Computed values

Q: What does PBEsol give for the band of the rock of CH3 bonded to C (mixed with the rock of CH2 bonded to C and N; the 4th highest in wavenumber of 4 such; 2 modes per cell) at the reacting site after the step N-H* + Hf(NEtMe)4 → N-Hf(NEtMe)3* + HNEtMe on α-cristobalite SiO2(101) slab bearing 4.9 NH2 per square nanometer of surface (1.6 nm² per periodic cell) (remark: not checked against measurements; one of several forms of this termination; the product may have lower forms)?
A: The infrared intensity (per cell, field normal to the surface) is 3.1 km/mol.

Task: estimate the PBEsol result for the band of the antisymmetric Mo-O stretch of O bonded to Mo (one mode per cell) at the reacting site after the step O-H* + MoO2Cl2 → O-MoO2Cl* + HCl on dimerized Si(100)-(2×1) slab with one Si–OH and one Si–H bond per dimer (all Si–OH on the same side of the row) (1.2 nm² per periodic cell) (remark: not checked against measurements; the product may have lower forms; rough, from few k-points).
Answer: infrared intensity (per cell, summed over both in-plane directions) 110 km/mol

Q: What does rev-vdW-DF2 give for the band of the umbrella of CH3 bonded to Si (3 modes per cell) at the reacting site after the step SiMe3(NMe2) → SiMe3* + NMe2* on adsorbate-free (-111) face of monoclinic-phase HfO2 (1.3 nm² per periodic cell) (remark: not checked against measurements; the product may have lower forms)?
A: The infrared intensity (per cell, field normal to the surface) is 13 km/mol.

Q: What does rev-vdW-DF2 give for the band of the Si-N stretch of NH2 bonded to Si (mixed with the motion of the slab's own bonds; 3 modes per cell) at the reacting site before the step N-H* + Hf(OMe)4 → N-Hf(OMe)3* + MeOH on β-Si3N4(0001) with 6.0 NH2 and 6.0 NH per nm² (1.5 nm² cell) (remark: not checked against measurements)?
A: The infrared intensity (per cell, field normal to the surface) is 55 km/mol.

Task: estimate the PBEsol result for the band of the bend of OH bonded to two Al (mixed with the symmetric N-C stretch of CH3 bonded to N; rock of CH3 bonded to N; the higher in wavenumber of 2 such; 2 modes per cell) at the reacting site after the step O-H* + SiMe2(NMe2)2 → O-SiMe2(NMe2)* + HNMe2 on hydroxylated α-Al2O3(0001) (15.3 bridging OH/nm²) (1.4 nm² per periodic cell) (remark: not checked against measurements; the product may have lower forms; rough, from few k-points).
Answer: infrared intensity (per cell, summed over both in-plane directions) 120 km/mol